DFT results

the scandium iron boride ScFe4B (space group #191) was studied in r²SCAN, where its NN Fe–B separation equals 2.07 Å, its shortest Fe–Fe distance equals 2.45 Å, its NN Sc–B separation equals 2.86 Å and its NN Sc–Fe separation equals 2.86 Å.
Within r²SCAN, Zn4KAs2P (space group #123) is found to have a NN Zn–As separation of 2.48 Å, a NN Zn–P separation of 2.57 Å and a NN K–As separation of 3.56 Å.
Within r²SCAN, copper(II) hexafluorotitanate (CuTiF6) (space group #139) is found to have a NN Ti–F separation of 1.84 Å and a NN Cu–F separation of 1.91 Å.
Within r²SCAN+rVV10, In2(C2O4)(SeO3)2·4H2O (space group #2) is found to have a NN H–O separation of 0.97 Å, a NN C–O separation of 1.25 Å, a NN Se–O separation of 1.69 Å and a NN In–O separation of 2.11 Å.
Within r²SCAN, Sr2CaGa intermetallic (space group #82) is found to have a NN Ca–Ga separation of 3.22 Å and a NN Sr–Ga separation of 3.30 Å.
Within r²SCAN, LaMg4Pt (space group Pmma) is found to have a NN Mg–Pt separation of 2.67 Å and a NN La–Pt separation of 2.96 Å.
Within r²SCAN+U, the rubidium silver copper fluoride Rb2AgCuF6 (space group #225) is found to have a NN Cu–F separation of 1.93 Å, a NN Ag–F separation of 2.30 Å and a NN Rb–F separation of 3.00 Å.
the rubidium molybdenum chloride Rb3Mo2Cl9 (space group #194) was studied in r²SCAN+U+rVV10, where its NN Mo–Cl separation equals 2.40 Å and its NN Rb–Cl separation equals 3.43 Å.